Simulation summary

When an Al_i center in 4H-SiC (P6_3mc, hexagonal) (at the chemical-potential limit giving the lowest formation energy, Δμ(Al) = 0 eV (elemental reference)) is calculated with r2SCAN with HSE06 band edges (remark: a lower state may be missing; an unsure finite-size correction; not checked against measurements), the charge-state +3 formation energy (EF at the VB maximum) is 1.20 eV and the defect formation energy at mid-gap is 5.91 eV. When adsorbed HBr on clean In0.5Ga0.5As(110) (adsorbed as the whole molecule, 0.69 per square nanometre) is calculated with rev-vdW-DF2//r2SCAN+rVV10 (remark: the same calculation in r2SCAN+rVV10 missed its lab check; the alloy is an ordered stand-in; at best metastable, as a reacted form is lower in r2SCAN+rVV10), the energy of adsorption, negative when adsorption is favorable is -0.34 eV. We ran r2SCAN+rVV10 on a C atom (in C3H7O2; bonded to 3 H and C) of reacted EtCOOH (turned into C3H7O2 (with H from the slab, on Si)) on Si0.5Ge0.5(100)-(2×1), with one H on each dimer atom (coverage 0.82 per nm²) (remark: one random arrangement of the alloy; other products may be lower) and found that its C-H bond distance is 1.09 angstrom, its d(C–C) is 1.52 angstrom and its height relative to the topmost heavy atom of the surface before adsorption is 3.6 angstrom. We ran rev-vdW-DF2//r2SCAN+rVV10 on the etch step H2O2(g) → H2O (near the surface, with no covalent bond to it) + O (on its neighbour Si and the site's own Si), with the surface's Si-Si (the named bond) parted (the first reaction of H2O2 near the Si-Si back bond of (*Si)2Si(OH)2; once the site has reacted with 1 H2O) on Si(111), with one H on each top Si atom (1.15 nm² cell) (remark: not checked against measurements) and found that its adsorption energy of the unreacted molecule (negative = exothermic) is -0.50 eV and its energy of reaction, separated reactants to product is -5.20 eV.